Simulation summary

Task: estimate the MACE-MPA-0 (machine-learned potential) result for trigonal Rb₄SSe₃ (P3m1).
Answer: C44 8.28 GPa, Poisson's ratio (Hill) 0.275, polycrystalline P-wave velocity 2.805 km s⁻¹, speed of sound (shear waves, polycrystal) 1.563 km s⁻¹ and θD from elastic constants 152.8 K

Q: What does PET-OMAD-S (machine-learned potential) give for tetragonal intermetallic CaPtAl₃ (I4mm)?
A: The C44 is 40.26 GPa, the Poisson's ratio (Hill) is 0.326, the polycrystalline P-wave velocity is 4.663 km s⁻¹, the speed of sound (shear waves, polycrystal) is 2.368 km s⁻¹ and the θD from elastic constants is 294.5 K.